Simulation summary

We ran DFT-r2SCAN on Si at the Σ13 (510)[001] symmetric tilt grain boundary in bcc Mo (one solute atom per 0.76 nm²) (remark: not checked against measurements) and found that its free surface segregation energy E_seg (bulk Mo substitutional reference, most stable site on either fracture surface, exothermic negative) is -1.80 eV.
When Cu at the coincidence interface of Mo(110) with bcc Ta(110) (one solute atom per 0.63 nm², matched at 9:8 surface cells, rotated by 19.5°, Ta strained by 1.1% and 1.1%) is calculated with DFT-r2SCAN (remark: not checked against measurements; an idealized interface, with no sites tried inside the Ta; an atom of the conductor has entered the other material), the surface segregation energy of the solute at the Ta fracture surface relative to a substitutional site in bulk Mo (negative = favorable) is -2.16 eV.
We ran DFT-r2SCAN on zinc segregated at the Mo(001)∥TiN(001) coincidence interface (solute coverage 1 atom per 0.79 nm², 8:9 coincidence cell, 45° rotation, TiN strained -0.7% and -0.7%) (remark: not checked against measurements; an idealized interface, with no sites tried inside the TiN) and found that its solute free-surface segregation energy, TiN fracture surface vs bulk Mo substitutional site (negative if favourable) is 0.72 eV.
When Sn at the Mo(110)/β-Si3N4(0001) coincidence interface (solute coverage 1 atom per 1.05 nm², 15:2 coincidence cell, 19.5° rotation, Si3N4 strained 3.6% and 1.5%) is calculated with DFT-r2SCAN (remark: not checked against measurements; an idealized interface, with no sites tried inside the Si3N4; the fracture surfaces are metastable), the surface segregation energy, substitutional solute in bulk Mo to the Mo fracture surface, negative if bound is -2.45 eV.
We ran DFT-r2SCAN on Si at the Mo(110)/Ti(0001) coincidence interface (interfacial solute density of one atom per 1.05 nm², 15:14 surface cells in coincidence at 0.4°, titanium layer strained by 1.4% and -0.6%) (remark: not checked against measurements; an idealized interface, with no sites tried inside the Ti; the partner has distorted; the host has moments that may be an artifact) and found that its surface segregation energy, substitutional solute in bulk Mo to the Mo fracture surface, negative if bound is -1.15 eV.
We ran DFT-r2SCAN on P at the Mo(110)/TaN(0001) coincidence interface with Ta-terminated WC-type TaN (solute coverage 1 atom per 1.05 nm², 15:14 coincidence cell, 0.4° rotation, TaN strained 1.4% and -0.7%) (remark: not checked against measurements; an idealized interface, with no sites tried inside the TaN; the host has moments that may be an artifact) and found that its surface segregation energy, substitutional solute in bulk Mo to the Mo fracture surface, negative if bound is -2.48 eV.